Computed values

Q: What does HSE06 + transition-state theory with a kT/h prefactor give for a regular In-O bond near the interface of Al2O3-covered In0.5Ga0.5As(001) (cation-terminated) (0.5 Å into the amorphous Al2O3 from interface 1, the upper cation-terminated (001) face of In0.5Ga0.5As against Al2O3, total charge 0, reaction: In-O + H2O → In-OH + H-O) (remark: one path at one site in one model; not checked against measurements)?
A: The order of magnitude, log10(k/s⁻¹), of the forward rate with zero-point vibrational energy correction at 125 °C is 7.0 and the order of magnitude, log10(k/s⁻¹), of the forward rate with zero-point vibrational energy correction at 400 °C is 9.7.

Q: What does HSE06 ΔSCF on r2SCAN geometries give for an O atom (neighbours In at 2.03 Å (which has 5 O), In at 2.12 Å (5 O), In at 2.20 Å (6 O); 2.98 Å from the defect) at interstitial H (charge -1; as H on metal; nearest metals In at 1.8 Å, Zn at 2.6 Å, In at 3.1 Å, Zn at 3.1 Å and Zn at 3.1 Å) in a-InZnO (In:Zn = 1:1) (remark: not checked against measurements; a learned potential made the glass; usually not the lowest form at this charge; without the cell's charged background, about 0.2 eV higher per unit of positive charge)?
A: The O 1s XPS binding energy shift vs. the mean over O atoms in the defect-free film is -0.61 eV.

Q: What does HSE06 hybrid DFT give for Lu on Hf's site next to Lu on Hf's site in monoclinic HfO2 in P21/c (charge -1, spin 1/2, about C1 symmetry, nucleus: O with 2 Hf at 2.00 to 2.09 Å and 1 Lu at 2.16 Å, 2.81 Å from the atom with the most spin) (remark: this charge is never the stable one)?
A: The ¹⁷O A-tensor eigenvalue of smallest magnitude is -0.57 MHz, the ¹⁷O principal hyperfine coupling constant (middle by magnitude) is -0.69 MHz, the oxygen-17 hyperfine interaction tensor eigenvalue farthest from zero is -14.9 MHz and the core spin-polarisation contribution to A_iso(¹⁷O) is 3.81 MHz.

Q: What does DD-PBE0 on HSE06 geometries give for a boron–nitrogen defect pair (B_N–N_B) in h-boron nitride in P63/mmc, #194 (at the measured lattice, charge +1, spin 1/2, about Cs symmetry, nucleus: N with 3 B at 1.44 to 1.50 Å, 2.65 Å from the atom with the most spin)?
A: The ¹⁴N isotropic hyperfine coupling constant is 2.16 MHz, the dipolar hyperfine coupling T of ¹⁴N (A∥ = A_iso + 2T) is 2.50 MHz, the ¹⁴N NQCC is 0.26 MHz and the atomic spin population (Voronoi partitioning) is 0.047 electrons.

Task: estimate the rev-vdW-DF2 on r2SCAN+rVV10 geometries result for one N2 molecule in WO3 glass (remark: not checked against measurements; a learned potential made the glass; its cells are open ones, with large voids; in some cells counted from a lower form of the glass).
Answer: solution energy at the most stable site (relative to the free gas, negative if bound, median of 3 cells) -0.26 eV

Task: estimate the HSE06 hybrid DFT result for a vanadium-on-magnesium substitution in magnesia in Fm-3m, #225 (charge +2, spin 1/2, about D4h symmetry, nucleus: Mg with 6 O at 2.06 to 2.13 Å, 3.01 Å from the atom with the most spin, mean of 4 alike) (remark: the isotropic part lacks core polarization).
Answer: isotropic HFCC of magnesium-25 -1.43 MHz and b(²⁵Mg) = (A∥ − a)/2 -0.22 MHz

Q: What does r2SCAN meta-GGA give for a Zn atom (bonded to 4 O; to 5 O without the defect; 3.93 Å from the defect) at an O vacancy with one H 4.1 Å away (charge -1; as H on metal; the missing O was bonded to 1 In and 3 Zn; the metals nearest to the vacant site are In at 1.4 Å, Zn at 1.8 Å, Zn at 2.1 Å, Zn at 2.7 Å and Zn at 3.3 Å) in a-InZnO (In:Zn = 1:3) (remark: not checked against measurements; a learned potential made the glass; it may ionize in a larger cell; metals trap two of the electrons, and in HSE06 such forms are almost never as stable as charge +1; without the cell's charged background, about 0.2 eV higher per unit of positive charge; with the core hole its sign may differ)?
A: The Zn 1s XPS binding energy shift (initial-state approximation) referenced to the mean of all Zn sites in the defect-free film is 0.11 eV and the Zn 1s BE shift (initial state only, same atom, defective minus pristine) is -0.22 eV.

Q: What does binary-encounter-Bethe (BEB) theory on G0W0 levels//ωB97X-D3(BJ) give for gaseous InMe2(Me-amd) (name: (N,N'-dimethylacetamidinato)dimethylindium) (remark: not checked against measurements)?
A: The total cross section for ionization by electron impact at 8 eV is 0.0296 Å², the total cross section for ionization by electron impact at 10 eV is 0.661 Å², the total cross section for ionization by electron impact at 12 eV is 1.80 Å², the total cross section for ionization by electron impact at 15 eV is 4.52 Å², the total cross section for ionization by electron impact at 20 eV is 10.4 Å² and the total cross section for ionization by electron impact at 30 eV is 18.9 Å².

Q: What does r2SCAN meta-GGA give for an O atom (bonded to 3 In; to 3 In and 1 Zn without the defect; 2.58 Å from the defect) at an O vacancy holding one H (charge +1; as H on metal; the missing O was bonded to 3 In; nearest metals In at 2.1 Å, In at 2.2 Å, In at 2.9 Å, In at 3.7 Å and In at 3.7 Å) in amorphous 4:1:1 indium-gallium-zinc oxide (remark: such values missed their lab check; a learned potential made the glass)?
A: The C_Q(¹⁷O) is 4.88 MHz and the electric-field-gradient (EFG) asymmetry η is 0.26.

Q: What does r2SCAN meta-GGA give for a sodium–hydrogen defect pair (Na_Cd–H_i) in sphalerite-type cadmium(II) telluride (charge 0, C3v symmetry, local vibrational mode: the highest of 4, mainly a stretch of Te-H)?
A: The H→D isotope shift of the defect's harmonic vibrational frequency is -603.9 cm^-1 and the harmonic isotopic frequency ratio ω_H/ω_D (D substituted for the H atom of the defect) is 1.408.

Task: estimate the r2SCAN meta-GGA result for a Zn atom (bonded to 3 O; to 4 O without the defect; 1.80 Å from the defect) at an O vacancy (charge +2; the missing O was bonded to 1 Ga and 2 Zn; nearest metals Zn at 1.8 Å, Zn at 1.8 Å, Ga at 2.9 Å, Zn at 3.1 Å and Zn at 3.5 Å) in amorphous Ga-Zn oxide (Ga:Zn = 1:5) (remark: not checked against measurements; a learned potential made the glass; without the cell's charged background, about 0.2 eV higher per unit of positive charge; with the core hole its sign may differ).
Answer: Zn 1s XPS binding energy shift (initial-state approximation) referenced to the mean of all Zn sites in the defect-free film 0.86 eV and Zn 1s BE shift (initial state only, same atom, defective minus pristine) 0.40 eV

Q: What does r2SCAN with semicore states give for a Ga atom (bonded to 5 O at 1.86 to 2.14 Å) in amorphous In-Ga oxide (In:Ga = 1:5) (defect-free, quenched sample 6) (remark: such values missed their lab check; a learned potential made the glass)?
A: The ⁷¹Ga C_Q is -17.0 MHz.

Task: estimate the DFT (PBEsol) result for interfacial Si in the Cu(111)/TaN(111) coincidence cell (rocksalt TaN terminated by Ta) (one solute atom per 0.72 nm², matched at 13:9 surface cells, rotated by 13.9°, TaN strained by -2.3% and -2.3%) (remark: not checked against measurements; an idealized interface, with no sites tried inside the TaN; the partner has distorted).
Answer: segregation energy at the most stable site, relative to a substitutional site in bulk Cu (negative = favorable segregation) -0.54 eV

Task: estimate the r2SCAN+rVV10//rev-vdW-DF2 result for the surface reaction AlH(CH3)2(a) → Al(CH3)2(a) + H(a) on the Al termination of θ-CuAl2(001) in the presence of preadsorbed I (6.8 atoms per nm²) (1.46 nm² cell) (remark: the same calculation in rev-vdW-DF2 missed its lab check on clean surfaces' barriers; the surface itself rearranges; an adsorbed state may be short-lived; the layer rearranges into a higher form than its reference, and a lower one may exist).
Answer: activation barrier relative to the adsorbed reactant 0.86 eV

Q: What does PBEsol ΔSCF on r2SCAN+rVV10 geometries give for a C atom (in C14H17Ru; bonded to H and 2 C, and to Ru of the surface) of reacted Ru(EtCp)2 (split into C14H17Ru (on Al and Ru) and H (on Ru)) on bare RuAl (110) substrate (coverage 1.00 per nm²) (remark: not checked against measurements; other products may be lower)?
A: The core-level C 1s binding-energy shift (relative to C bonded to H, 2 C and Ru in gaseous Ru(EtCp)2, the higher in binding energy of 2 such, after adding the adsorbate-free surface's work function) is -1.24 eV.

Q: What does HSE06 hybrid DFT give for a magnesium–hydrogen defect pair (Mg_Ga–H_i) in ZB gallium(III) arsenide (charge -1, spin 1/2, about Cs symmetry, nucleus: Ga with 4 As at 2.46 to 2.57 Å, 4.21 Å from the atom with the most spin) (remark: this charge is never the stable one; not fully relaxed; the isotropic part lacks core polarization)?
A: The gallium-69 hyperfine parameter along the principal axis of weakest coupling is 1351 MHz, the ⁶⁹Ga principal hyperfine coupling constant (second largest in magnitude) is 1357 MHz and the largest-magnitude principal value of the ⁶⁹Ga hyperfine tensor is 1483 MHz.

Task: estimate the HISS result for a vacancy of P in zinc-blende GaP in F-43m (net spin 0 μB at charge -1 and 1 μB at charge -2) (remark: one charge is never the lowest (negative U); such values missed their lab check).
Answer: vertical optical ionization energy, electron to the conduction band, initial charge state -2 0.45 eV and vertical transition energy for radiative hole capture, initial charge state -2 2.09 eV

Q: What does r2SCAN meta-GGA give for an O atom (bonded to 1 In and 2 Zn; to 1 In and 3 Zn without the defect; 1.85 Å from the defect) at an O vacancy (charge +2; the missing O was bonded to 2 Ga and 1 Zn; nearest metals Ga at 1.8 Å, Zn at 1.9 Å, Ga at 2.7 Å, In at 3.1 Å and Zn at 3.1 Å) in amorphous 1:3:6 indium-gallium-zinc oxide (remark: such values missed their lab check; a learned potential made the glass)?
A: The C_Q(¹⁷O) is 4.37 MHz and the electric-field-gradient (EFG) asymmetry η is 0.64.

Task: estimate the HSE06 (relaxed in HSE06) result for O_i in a-Ga-Zn-O (Ga:Zn = 1:2) (at a site where it rests at charge 0 as a peroxide ion, with O bonded to Ga at 1.89 Å, Zn at 1.98 Å, and O bonded to Zn at 1.96 Å, Zn at 1.98 Å) (remark: a learned potential made the glass; not checked against measurements, and a related check on crystals missed; the RPA puts such levels lower in energy; one site in one model; includes a lasting rearrangement of the glass).
Answer: (-2/0) CTL below the CBM 1.52 eV

Q: What does HSE06 on r2SCAN geometries give for an O atom (neighbours Ga at 1.91 Å (which has 3 O), Ga at 1.98 Å (5 O), Zn at 2.03 Å (4 O), In at 2.29 Å (6 O); 2.97 Å from the defect) at an O vacancy (charge 0; the missing O was bonded to 1 In, 1 Ga and 1 Zn; nearest metals Ga at 1.6 Å, In at 1.6 Å, Zn at 2.0 Å, In at 3.3 Å and Zn at 3.4 Å) in amorphous 2:1:2 indium-gallium-zinc oxide (remark: such values missed their lab check; a learned potential made the glass)?
A: The C_Q(¹⁷O) is -1.87 MHz and the electric-field-gradient (EFG) asymmetry η is 0.81.

Q: What does r2SCAN meta-GGA give for AlSb (space group F-43m) doped with 2.7×10²⁰ cm⁻³ Ge occupying 1.56% of the Sb sublattice (periodic array of neutral dopants, at the undoped r2SCAN+rVV10 lattice, no spin-orbit coupling) (remark: not checked against measurements)?
A: The host-core-aligned shift of the valence band maximum (VBM) with doping is 0.045 eV, the retained spectral weight at the valence band maximum (VBM) is 98 %, the percentage contribution of germanium to the valence band maximum (VBM) is 2.3 %, the CBM shift upon doping, with host-core alignment is 0.023 eV, the retained spectral weight at the conduction band minimum (CBM) is 100 % and the fraction of the conduction band edge state on germanium is 0.3 %.

Task: estimate the PBEsol on HSE06 geometries result for a magnesium–zinc defect pair (Mg_Ga–Zn_Ga) in wurtzite gallium(III) nitride in P63mc, #186 (charge -1, spin 1/2, about C1 symmetry, nucleus: Mg with 4 N at 2.01 to 2.10 Å, part of the defect, 2.1 Å from the atom with the most spin) (remark: the isotropic part lacks core polarization).
Answer: isotropic HFCC of magnesium-25 1.75 MHz and b(²⁵Mg) = (A∥ − a)/2 -0.75 MHz

Task: estimate the rev-vdW-DF2 result for the reaction TiCpCl3(g) + 7/2 SiH2Cl2(g) → TiSi2(s) + 3/2 SiCl2(g) + 5/2 C2H2(g) + 7 HCl(g) (remark: this method missed its lab check, putting depositions too far uphill).
Answer: ΔE_elec of reaction 13.30 eV, thermodynamic driving force as ΔG of reaction at 200 °C, each gas at 1 bar 8.47 eV, thermodynamic driving force as ΔG of reaction at 300 °C, each gas at 1 bar 7.55 eV and thermodynamic driving force as ΔG of reaction at 400 °C, each gas at 1 bar 6.64 eV

Q: What does ωB97M-V/SMD//B3LYP-D4 with 12 explicit outer waters give for [Ir(C3H4N2)(OH)(H2O)4]²⁺(aq) (octahedral, singlet, ligand bound by 1 ring N, protonated at ring N; ligand, in any protonation state: imidazole)?
A: The total IAO charge on the outer water molecules is 0.53 e.

Task: estimate the PBEsol on r2SCAN geometries result for solute Rh atoms in OsAl intermetallic in Pm-3m, #221 (rich limits set by the pure elements or spontaneous vacancies, ignoring other compounds) (remark: the same calculation in r2SCAN missed its lab check; this route is in doubt).
Answer: Q (V_Al mechanism, equilibrium, Os-rich, from the most stable site) 8.59 eV and activation energy for Al-vacancy-mediated diffusion at equilibrium under Al-rich conditions, referenced to the most stable site 10.70 eV

Q: What does HSE06 hybrid DFT give for substitutional F at the O site in a-InGaZnO with In:Ga:Zn = 2:1:3 (at an O site originally bonded to Zn at 1.94 Å, Zn at 1.97 Å, In at 2.12 Å, In at 2.27 Å) (remark: a learned potential made the glass; not checked against measurements; one site in one model)?
A: The Fermi level, counted upwards from the conduction band minimum, at which the ion takes two electrons and parts into a neutral O vacancy and a distant ion (charge +1) is 0.54 eV.

Q: What does r2SCAN meta-GGA give for Cl on Se's site next to O on Se's site in 2H-WSe2 in P63/mmc (2H polytype, at the measured lattice, charge +1, C3v symmetry, local vibrational mode: the 3rd highest of 4) (remark: may lie within the host's longitudinal optical band)?
A: The mode kinetic energy fraction on the defect Cl is 0.25, the fraction of the mode's kinetic energy on a W atom 2.06 Å from the defect's O atom (largest fraction among 3 such atoms) is 0.04, the squared amplitude of the normalized mass-weighted eigenvector on a W atom 2.06 Å from the defect O, 2nd largest of 3 such values is 0.04, the squared amplitude of the normalised mass-weighted eigenvector on a W atom 2.06 Å from the defect O, 3rd largest of 3 such values is 0.04 and the polar angle θ of the displacement relative to c (defect Cl) is 0 deg.

Task: estimate the DFT (PBEsol) result for a lone Nb adatom on stepped Cu(111) at the B step (triangular microfacet) (remark: the same calculation in r2SCAN+rVV10 missed its lab check on metal adatoms; the adatom is metastable, as it's lower once it enters or rearranges the surface; functionals disagree on its spin).
Answer: adsorption energy at the step foot, relative to the free atom (negative = bound) -5.275 eV

Task: estimate the r2SCAN meta-GGA result for substitutional O (O_Si) in the off-centre configuration in platinum monosilicide in Pnma, #62 (remark: not checked against measurements; a lower pair with a displaced host atom isn't counted; the crystal distorts easily, so it may depend on the cell; may depend on the cell's size; only metastable, as the same atoms are lower as a pair).
Answer: defect formation energy relative to the lowest-energy O site at the Pt-rich limit where a native defect becomes spontaneous 1.74 eV, defect formation energy relative to the lowest-energy O site at the Si-rich limit where a native defect becomes spontaneous 2.85 eV and ΔE_f relative to the most stable O site (midpoint chemical potentials) 2.29 eV

Q: What does HSE06 hybrid DFT give for a gallium–hydrogen defect pair (Ga_Si–H_i) in 4H-carborundum in P63mc, #186 (4H polytype, charge -1, spin 1/2, on the quasi-cubic site of Si, about Cs symmetry, nucleus: Si with 4 C at 1.89 to 1.91 Å and 1 H at 2.00 Å, 2.0 Å from the atom with the most spin) (remark: this charge is never the stable one; the isotropic part lacks core polarization)?
A: The ²⁹Si A-tensor principal component of least magnitude is -33.1 MHz, the intermediate-magnitude principal value of the ²⁹Si hyperfine tensor is -34.4 MHz and the ²⁹Si A-tensor eigenvalue of greatest magnitude is -34.9 MHz.

Q: What does RPBE//r2SCAN+rVV10 give for the etch reaction CaF2(s) + 2 H2(g) → CaH2(g) + 2 HF(g) of bulk solid CaF2 in Fm-3m (remark: only r2SCAN+rVV10 has a lab check's verdict)?
A: The overall reaction energy per atom removed is 7.65 eV.

Q: What does HSE06 (relaxed in HSE06) give for two H sitting in one O vacancy of amorphous In-Ga-Zn oxide having In:Ga:Zn = 1:1:2 (mean over sites) (remark: a learned potential made the glass; not checked against measurements)?
A: The ΔE_fill per H from H2 gas, empty vacancy q = +2, filled vacancy q = 0, E_F at CBM (negative = energetically favourable) is -0.17 eV.